First-principles data

compound; space group; system; method; near-Fermi-level density of states (DOS, window half-width ≈ 0.4 eV) [states/eV per atom]
AlCuY; No. 157; -; LDA (VWN); 0.597
Sc3Rh4Ga; R-3m; neutral Sc vacancy (8-fold site), 32-atom cell; r2SCAN; 0.311
BaScSi; P4/nmm; -; PBEsol; 0.802
C3Ge3Si4Sn2; No. 1; neutral Sn on the Ge site (next to 3 Si and 1 Sn), 24-atom supercell; PBEsol; 0.207
CGe2Si3; No. 156; Ge-site Sn (site 1 of 2), 1-in-8 replacement; r2SCAN; 0.125
PtSeTe; No. 11; -; PBEsol; 0.350
Co4GaGe3Y2; No. 21; -; r2SCAN+SOC; 0.738
Ag4Ga3InLa2; No. 115; In-site Si, 1-in-4 replacement; vdW-DF; 0.600
Pb3Y; No. 221; -; SCAN; 0.513
AlNTi2 MAX phase; -; Al-site Ag, with 12.5% silver; v2-sregTM; 0.459
Ti2Ni2Cu2InAl; P-4m2; neutral Ti vacancy (14-fold site), 32-atom cell; HSE06; 0.387
Sc2Cu2Bi; P4/mbm; -; r2SCAN; 0.504
nickel disilicide; No. 139; at a (001) biaxial strain of -0.75%; TPSS; 0.291
Al8Mo3; No. 12; Al-site Sn (site 2 of 4), 1-in-24 replacement; HSE06; 0.129
BaGeIrSn; No. 129; Ir-site Rh, 1-in-8 replacement; HSE06; 0.325
AlC2Nb4Zn; No. 187; C-site P, 1-in-8 replacement; HISS; 0.370